Computed values

We ran r²SCAN on diffusion of the pair of substitutional Al and a vacancy on Si sites along the (131) twin boundary in C54 TiSi2 (lattice parameters labelled so that a < b < c) (remark: not checked against measurements) and found that its E_segr vs the same defect in bulk TiSi2 (<0 = bound) is -1.48 eV.